Calculated properties

Q: What does PBEsol give for BiPSe3 (P21/m) (on the lattice of BiAsSe3) (remark: doubtful: the gap is so narrow that the bands may be inverted)?
A: The electron band mass is 0.15 m0.